First-principles data

gaseous In(MeCp), name: (methylcyclopentadienyl)indium; CCSD(T)//ωB97X-D3(BJ) (remark: not checked against measurements; more diffuse functions might bind the anion more; the ion is at best metastable); AEA -0.23 eV; vertical detachment energy (VDE) of the anion 0.13 eV
β-phase Si3N4(0001) at coverages of 6.0 NH2 nm⁻² and 6.0 NH nm⁻², reaction N-SiH2I* + N → N-SiHI* + NH (hydrogen abstraction by a radical; following N-H* + SiH2I2 → N-SiH2I* + HI; the grafted Si is bonded to one NH of the surface), periodic cell with a 1.50 nm² cross section; transition-state theory on HSE06-D3(BJ)//r2SCAN+rVV10 (remark: not checked against measurements); log10 of the pseudo-first-order rate constant (s⁻¹) for reaction of a free site with the gas at 1 Torr and 100 °C 1.1; log10 of the pseudo-first-order rate constant (s⁻¹) for reaction of a free site with the gas at 1 Torr and 200 °C 1.9; log10 of the pseudo-first-order rate constant (s⁻¹) for reaction of a free site with the gas at 1 Torr and 300 °C 2.4; log10 of the pseudo-first-order rate constant (s⁻¹) for reaction of a free site with the gas at 1 Torr and 400 °C 2.8
wurtzite GaN [P63mc], F on N's site next to interstitial F, charge +1, atom: Ga with 3 N at 1.90 to 1.91 Å and 1 F at 1.93 Å, 1.9 Å from the defect; r2SCAN ΔSCF (remark: such values missed their lab check, which had only other elements); Ga 2p core-level shift relative to the perfect crystal 1.01 eV; initial-state Ga 2p binding-energy shift with respect to the pristine crystal 0.90 eV; screening contribution to the Ga 2p binding-energy shift with respect to the pristine crystal 0.11 eV
tetragonal ZrNiP2 [P4/nmm], r2SCAN lattice parameters and atomic positions; GGA-PBEsol; ballistic conductance per unit area across the (001) plane 0.206 ×10¹⁵ S/m²; ballistic conductance per unit area across the (100) plane 0.455 ×10¹⁵ S/m²; ballistic conductance per unit area across the (110) plane 0.427 ×10¹⁵ S/m²; ballistic conductance per unit area across the (101) plane 0.430 ×10¹⁵ S/m²; ballistic conductance per unit area across the (111) plane 0.415 ×10¹⁵ S/m²
an isolated pair of neutral Cr and In atoms, lowest electronic state found, classical scattering by the repulsive part of the potential, In striking Cr at rest, by laboratory energy; scalar-relativistic r2SCAN (remark: not checked against measurements); nuclear stopping cross section per target atom at a projectile energy of 321 eV 617 eV Å²; nuclear stopping cross section per target atom at a projectile energy of 962 eV 1110 eV Å²; nuclear stopping cross section per target atom at a projectile energy of 3208 eV 1960 eV Å²; nuclear stopping cross section per target atom at a projectile energy of 9625 eV 3100 eV Å²
FSG (SiOF) with 7 at.% F (modeled as Si36F8O68), reaction Si-O + NH3 → Si-NH2 + H-O of one molecule with one Si-O bond, a single typical 1.62 Å bond between the attacked Si (bound to 4 O) and the leaving O (bound to 2 Si, bond angle 142°); r2SCAN+rVV10 (remark: not checked against measurements; the glass is a bond-switching model; other bonds change too); energy of the unreacted molecule adjacent to the bond vs. the isolated molecule and guest-free glass -0.31 eV
surface reaction Ti(NH)F* + H* ⟶ Ti(NH)* + HF* on the N/Ti-terminated TiN(100) slab; harmonic transition-state theory on r2SCAN+rVV10//rev-vdW-DF2 (remark: the same calculation in rev-vdW-DF2 missed its lab check on barriers; freeing the products takes more than this barrier; a reactant or product has no intact minimum); log10 k_fwd (s⁻¹ per site, unit coverages) at 200 °C -15.5; log10 k_fwd (s⁻¹ per site, unit coverages) at 300 °C -10.4; log10 k_fwd (s⁻¹ per site, unit coverages) at 400 °C -6.8
the aqueous oxidation of the Ge-Ge bond of Ge(GeH3)(SiH3)(OH)-GeH3 (a cluster model of SiGe) by HO2⁻, 3 further explicit waters, etchant at 1 mol/L, one-step oxidation; B3LYP-D4/C-PCM (remark: this method missed its lab check; ωB97M-V's barriers for Ge and SiGe are far above those from measured etch rates); Gibbs free energy at 25 °C of the upper point relative to the lower point (points taken from the ωB97M-V barrier) 72.5 kJ/mol
TS of the ligand exchange NbF5(g) + SiH2Cl2(g) → NbHF4(g) + SiHCl2F(g), along the singlet reaction coordinate; ωB97X-D3(BJ); bond-breaking Nb···F distance 2.11 Å; Nb-F Mayer bond order (breaking bond) 0.35; bond-breaking Si···H distance 1.65 Å; Si-H Mayer bond order (breaking bond) 0.47; forming Nb–H bond length 1.88 Å; Mayer bond order (MBO) of the Nb–H bond being formed 0.49
reaction Al(C2H5)3* + ScCl3* → Al(C2H5)3Cl* + ScCl2* on the Al/Sc-terminated Al3Sc(111) surface; rev-vdW-DF2 (remark: this method missed its lab check; the saddle is only one stage's, and another may be higher; DFT didn't follow the whole path); Ea relative to separately adsorbed reactants 1.44 eV
GaAs, Ti dopant on a Ga site (TiGa), 1×10²⁰ cm⁻³ of defects in the +1 charge state, neglecting phonon-carrier scattering; HSE06 (partly with r2SCAN force constants) + T-matrix and Boltzmann transport (remark: the same calculation in r2SCAN missed its lab check on dopants that give free carriers; the defect's scattering is probably a little low; from a small supercell, whose images affect the defect strongly); suppression of the phonon thermal conductivity at 300 K 37 %; added lattice thermal resistivity Δ(1/κL) at 300 K 13 m K/kW
an O vacancy in a stack of amorphous HfO2 between TiN(001) electrodes, 7.0 Å from the electrode's outer plane at interface 1, in the amorphous HfO2, at a site bonded to 3 Hf, 8.6×10¹³ per cm²; r²SCAN (remark: one site in one model; includes a wider rearrangement of the stack; not checked against measurements); defect formation energy, EF set by the metal electrode, μ from the total energy of the O2 molecule 6.79 eV; energy to transfer this site's O into an inner interstitial site of the electrode (negative if energetically favourable) 8.38 eV; energy change on transferring O from this site to a pre-existing N vacancy in the gate metal (negative if favorable) 2.15 eV; energy to move O from this site to the nearer interface (negative if favorable) 2.61 eV